Formula  Space group  Case  Theory  Remark  Result
YSi2  P6/mmm  -  r2SCAN+SOC  -  density of states within about 0.2 eV of the Fermi energy 0.575 states/eV per atom; Fermi velocity averaged over the Fermi surface 7.247 10⁵ m/s
CoCuIn3(11-20) slab  P3m1  4.4 Å thin film  r2SCAN  doubtful  density of states within about 0.2 eV of the Fermi energy 0.712 states/eV per atom
Co6Pd(11-20) slab  R-3m  6.3 Å thin film  r2SCAN  -  density of states within about 0.2 eV of the Fermi energy 0.840 states/eV per atom; spin polarization near EF -67.74 %; maximum local spin moment 2.136 Bohr magnetons
ordered Hf0.5Zr0.5AsS(100) slab  Imm2  5.3 Å thin film  r2SCAN  doubtful  density of states within about 0.2 eV of the Fermi energy 0.394 states/eV per atom
YZr3(10-10) slab  P63/mmc  11.4 Å thin film  r2SCAN  -  density of states within about 0.2 eV of the Fermi energy 1.128 states/eV per atom
Sc6Al2O  Fm-3m  (111) surface, 5.1 Å film  PBEsol  -  density of states within about 0.2 eV of the Fermi energy 1.294 states/eV per atom
Mg2HfZn3  -  (101) film, around 12 Å thick, {310} surface in the parent cubic setting, substitutional Ca on the outermost Mg sites  optB88-vdW  -  density of states within about 0.2 eV of the Fermi energy 0.565 states/eV per atom
ordered Mg0.8Zn0.2Rh  P4/mmm  -  r2SCAN  -  density of states within about 0.2 eV of the Fermi energy 0.534 states/eV per atom
Sc6In2N  Fm-3m  (111) surface, 20.6 Å film  HISS  -  density of states within about 0.2 eV of the Fermi energy 0.736 states/eV per atom
Rh5Sn(010) slab  Cmmm  11.6 Å thin film  HSE06  -  density of states within about 0.2 eV of the Fermi energy 0.834 states/eV per atom
CoPt  -  (10-10) film, about 9 Å thick, with Ni for the outermost Pt  HSE06  -  density of states within about 0.2 eV of the Fermi energy 0.292 states/eV per atom; spin polarization near EF -15.76 %; maximum local spin moment 2.281 Bohr magnetons
ZrIr2Si(001) slab  Cmcm  6.9 Å thin film  HSE06  -  density of states within about 0.2 eV of the Fermi energy 0.608 states/eV per atom
Ba2Al  C2/m  -  r2SCAN  -  density of states within about 0.2 eV of the Fermi energy 1.214 states/eV per atom
Nb5Cu  P4/mmm  -  rev-vdW-DF2  -  density of states within about 0.2 eV of the Fermi energy 0.981 states/eV per atom
Cu3AsSe4(010) slab  Pmn21  13.4 Å thin film  HSE06  -  density of states within about 0.2 eV of the Fermi energy 0.336 states/eV per atom
Co2AgCu(11-20) slab  R3m  3.9 Å thin film  HSE06  doubtful: the run may have ended in a false, metastable or unconverged electronic or spin state  density of states within about 0.2 eV of the Fermi energy 0.255 states/eV per atom; spin polarization near EF -0.72 %; maximum local spin moment 2.219 Bohr magnetons
V3C  -  (100) film, ≈8 Å thick, V → W substitution at the outermost V sites  GAM  -  density of states within about 0.2 eV of the Fermi energy 0.638 states/eV per atom
CaNiCN  -  (100) film, thickness ≈ 9 Å, indices referred to the ordered cell  MS-B86bl  -  density of states within about 0.2 eV of the Fermi energy 0.439 states/eV per atom
Ta5Mo4Co(110) slab  P4/mmm  6.8 Å thin film  PBEsol  -  density of states within about 0.2 eV of the Fermi energy 1.051 states/eV per atom; spin polarization near EF -2.27 %; maximum local spin moment 0.938 Bohr magnetons
SrScSb  P4/nmm  (100) surface, 9.0 Å film  WC  -  density of states within about 0.2 eV of the Fermi energy 1.097 states/eV per atom
BaZnAl3  -  (100) film, about 13 Å thick, with Mg for the outermost Zn  HSE06  -  density of states within about 0.2 eV of the Fermi energy 0.356 states/eV per atom
SrRuRhP2  I-4m2  -  r2SCAN  -  density of states within about 0.2 eV of the Fermi energy 0.306 states/eV per atom
Ba4Sr3Ca2  C2/m  -  PBEsol  -  density of states within about 0.2 eV of the Fermi energy 1.373 states/eV per atom
Mg5PdAg4  -  (101) film, around 13 Å thick, {510} surface in the parent cubic setting, substitutional Au on the outermost Ag sites  r2SCAN  -  density of states within about 0.2 eV of the Fermi energy 0.299 states/eV per atom
Pd4Au3(010) slab  Immm  3.9 Å thin film  HISS  -  density of states within about 0.2 eV of the Fermi energy 0.401 states/eV per atom
TiTaZnC  -  (11-20) film, slab thickness of about 9 Å, indexed in the ordered cell, Ti atoms nearest the surface replaced with Al  HSE06  -  density of states within about 0.2 eV of the Fermi energy 0.338 states/eV per atom
BaRh2In(11-20) slab  R-3m  9.2 Å thin film  vdW-DF-C09  -  density of states within about 0.2 eV of the Fermi energy 0.712 states/eV per atom
Ta3MoSi2  Fmm2  -  PBEsol  -  density of states within about 0.2 eV of the Fermi energy 0.789 states/eV per atom; VRH shear modulus G 113.3 GPa; aggregate Young's modulus Y (VRH) 292.4 GPa; polycrystalline Poisson's ratio ν (Hill average) 0.291; longitudinal wave speed cL in a polycrystal 5.548 km/s; S-wave velocity of the polycrystalline material 3.015 km/s
TaAu5(100) slab  C2/m  11.9 Å thin film  PBEsol  -  density of states within about 0.2 eV of the Fermi energy 0.460 states/eV per atom
TaWMo2P4(11-20) slab  P3m1  8.1 Å thin film  r2SCAN  -  density of states within about 0.2 eV of the Fermi energy 0.745 states/eV per atom
HfPd2Ag  P4/mmm  (110) surface, 9.6 Å film  HSE06  -  density of states within about 0.2 eV of the Fermi energy 0.364 states/eV per atom
Ru3Pt5  P4/mmm  (110) surface, 7.7 Å film  LDA  doubtful  density of states within about 0.2 eV of the Fermi energy 1.430 states/eV per atom